Simulation summary

* BaTe$_{2}$ (barium ditelluride) in I4/mcm: r²SCAN mean ε$_{∞}$ 7.50, mean static relative permittivity ε$_{s}$ 11.0, mean polar optical phonon energy 15 meV, average phonon energy 11 meV
* NaOH (sodium hydroxide) in P2$_{1}$/m: r²SCAN+rVV10 and r²SCAN mean ε$_{∞}$ 2.29
* trirutile zinc tantalate: r²SCAN mean ε$_{∞}$ 5.10, mean static relative permittivity ε$_{s}$ 34.8, mean polar optical phonon energy 83 meV, average phonon energy 45 meV [experimental value: ZnTa2O6 (Pbcn): static permittivity 38 (ceramic, at microwave frequency)]
* 1T-HfSe2 in P-3m1: r²SCAN mean ε$_{∞}$ 9.50, mean static relative permittivity ε$_{s}$ 29.2, mean polar optical phonon energy 24 meV, average phonon energy 18 meV [experimental value: electronic permittivity 8.05 (CdI2 type, in the basal plane, 298 K, infrared reflectance), static permittivity 38.2 (in the basal plane, infrared reflectivity)]